Q: What does HSE06-D3(BJ)//r2SCAN+rVV10 give for NH3 adsorbed on a full inhibitor layer of acetic acid (bound by AcOH + OH* → C2H3O2* + H2O; 0.7 per nm²) on methylated a-SiO$_{2}$ (SiOCH model) with 2.8 Si-CH$_{3}$ and 1.4 OH per nm² (1.45 nm² cell) (remark: r2SCAN+rVV10 missed its lab check on layers' densities and losses; one patch of a glass that a learned potential made; the slab may have a lower form)?
A: The molecular E$_{ads}$, negative for exothermic adsorption is -0.36 eV.

Q: What does RPBE//r2SCAN+rVV10 give for hexanethiol adsorbed on clean Ru(0001) surface (1.01 nm² cell) (remark: not checked against measurements)?
A: The molecular E$_{ads}$, negative for exothermic adsorption is -0.32 eV.

Task: estimate the rev-vdW-DF2//r2SCAN+rVV10 result for tetrakis(dimethylamido)hafnium adsorbed on a full inhibitor layer of aniline (bound by aniline → C6H6N* + ½ H2; 2.0 per nm²) on clean W(110) surface (1.48 nm² cell) (remark: not checked against measurements; its electronic state is in doubt).
Answer: molecular E$_{ads}$, negative for exothermic adsorption -0.84 eV